Computed values

Q: What does DFT-r2SCAN give for KScSn2O6 in P4/mmm (remark: doubtful: it includes the strain energy of another functional's geometry)?
A: The formation enthalpy is -2.1 eV atom⁻¹.

Q: What does DFT-PBEsol give for SnHgSeTe in P4/mmm?
A: The formation enthalpy is -0.2 eV atom⁻¹.

Task: estimate the SevenNet-0 (machine-learned potential) result for LaAlSc<sub>2</sub>O<sub>6</sub> (lanthanum aluminum scandium oxide) in P4/mmm.
Answer: formation enthalpy -2.6 eV atom⁻¹

Q: What does DFT-PBE give for ScSn3Si4 in Pm-3m?
A: The formation enthalpy is 0.2 eV atom⁻¹.

Task: estimate the DFT (LDA) result for PtCoNiSi₆ in I4mm (remark: doubtful: it includes the strain energy of another functional's geometry).
Answer: formation enthalpy -0.5 eV atom⁻¹

Task: estimate the rev-vdW-DF2 result for WMoP2Br2 in P-6m2.
Answer: formation enthalpy 0.0 eV atom⁻¹

Q: What does rev-vdW-DF2 give for Ge<sub>2</sub>ScGaS<sub>5</sub> in P3m1?
A: The formation enthalpy is -0.9 eV atom⁻¹.

Task: estimate the DFT-PBE result for ZrGePbO6 in P2 (remark: doubtful: it includes the strain energy of another functional's geometry).
Answer: formation enthalpy -1.7 eV atom⁻¹

Q: What does PBE+U give for SrNi<sub>2</sub>Nb<sub>2</sub>O<sub>9</sub> (strontium nickel niobium oxide) in Aea2?
A: The formation enthalpy is -2.3 eV atom⁻¹.

Q: What does DFT-PBE give for SrCaHf2O6 in Pmm2 (remark: doubtful: it includes the strain energy of another functional's geometry)?
A: The formation enthalpy is -3.2 eV atom⁻¹.

Measurements on HgTe (F-43m) find a formation enthalpy of -7.6 kcal/mol (298 K).
Task: estimate the PET-OMAD-S (machine-learned potential) result for rock-salt HgTe in Fm-3m.
Answer: formation enthalpy -0.1 eV atom⁻¹

Task: estimate the MACE-MPA-0 (machine-learned potential) result for ZnOsAs<sub>2</sub> (zinc osmium arsenide) in R3m.
Answer: formation enthalpy 0.2 eV atom⁻¹

Q: What does rVV10 give for ordered Sn<sub>0.625</sub>Ge<sub>0.375</sub>O in P4mm (ordered, space group P4mm, 17% unlike pairs)?
A: The formation enthalpy is -1.3 eV atom⁻¹.

Task: estimate the DFT-r2SCAN result for GeSi<sub>2</sub>O<sub>6</sub> in C222 (remark: doubtful: it includes the strain energy of another functional's geometry).
Answer: formation enthalpy -2.6 eV atom⁻¹

Q: What does MACE-MPA-0 (machine-learned potential) give for ScInGa<sub>2</sub>O<sub>6</sub> (scandium indium gallium oxide) in P-3m1?
A: The formation enthalpy is -2.4 eV atom⁻¹.

Q: What does DFT-PBEsol give for WTeO<sub>6</sub> in P4/mmm?
A: The formation enthalpy is -1.5 eV atom⁻¹.